First-principles data

crystal, system, functional, remark, result
a-In2O3, "O atom (bonded to 4 In; 2.65 Å from the defect) at an O vacancy with one H 2.8 Å away (charge -1; as H on metal; the missing O was bonded to 4 In; the metals nearest to the vacant site are In at 1.8 Å, In at 2.1 Å, In at 2.1 Å, In at 2.6 Å and In at 3.7 Å)", LAK on r²SCAN geometries, "such values missed their lab check; a learned potential made the glass; it may ionize in a larger cell; metals trap two of the electrons, and in HSE06 such forms are almost never as stable as charge +1; the sign means little, as η is near 1", quadrupole coupling C_Q of ¹⁷O -2.41 MHz
amorphous indium gallium oxide with an atomic In:Ga ratio of 2:1, "In atom (with a share of the trapped electrons; neighbours O at 2.09, 2.23, 2.31 and 2.49 Å; nearest metal Ga at 3.34 Å; 3.39 Å from the defect) at interstitial H (charge -1; as a hydroxyl; nearest metals Ga at 2.6 Å, In at 2.7 Å, In at 2.7 Å, In at 2.8 Å and Ga at 3.0 Å)", DFT (r2SCAN), "not checked against measurements; a learned potential made the glass; it may ionize in a larger cell; metals trap two of the electrons, and in HSE06 such forms are almost never as stable as charge +1; without the cell's charged background, about 0.2 eV higher per unit of positive charge; with the core hole its sign may differ", initial-state In 1s binding-energy shift (relative to its element's mean in the defect-free film) 0.41 eV; initial-state In 1s binding-energy shift (relative to the same atom without the defect) 0.37 eV
O at an interstitial site near the interface between the MoS2 monolayer and its amorphous HfO2 overlayer, "0.4 Å into the monolayer MoS2 from interface 1, bonded to 3 Hf at charge +1, bonded to 3 Hf at charge -2", HSE06+D3(BJ), one site in one model; includes a wider rearrangement of the stack; the defect moves or rebonds away from this site; not converged with the cell's size; its depth differs with its charge; this method missed its lab check, transition level above valence band of monolayer MoS2 (0/-2) 1.82 eV; transition level below conduction band of monolayer MoS2 (0/-2) 0.30 eV; transition level above valence band of amorphous HfO2 (0/-2) 2.65 eV; transition level below conduction band of amorphous HfO2 (0/-2) 2.90 eV
pristine Mo(110), "surface Mo atom (bonded to 10 Mo, and to O of the adsorbate; 0.2 Å above the adsorbate-free surface's top heavy atom; one of 2 alike) beside intact adsorbed Ti(OMe)4, adsorbed at a surface density of 0.89 × 10¹⁴ per cm²", RPBE ΔSCF on r²SCAN+rVV10 geometries, "its lab check passed, but had no case like this", "core-level Mo 3d5/2 binding energy (from the Fermi level, calibrated to one measured line) 227.93 eV; core-level Mo 3d5/2 binding-energy shift (relative to the substrate's own line) 0.03 eV"